DFT results

a-InGaZnO$_4$ (cooling rate 3 K/ps), Zn atom (with a share of the trapped electrons; neighbours O at 2.08, 2.09 and 2.12 Å; nearest metal Ga at 2.38 Å; 4.52 Å from the defect) at interstitial H (charge -1; as a hydroxyl; nearest metals Zn at 2.5 Å, Ga at 2.7 Å, Ga at 2.8 Å, Zn at 2.8 Å and In at 2.9 Å) by r2SCAN (remark: a learned potential made the glass; metals trap two of the electrons, and in HSE06 such forms are almost never as stable as charge +1) => increase in s-electron count within the atomic sphere relative to the same atom without the defect 0.08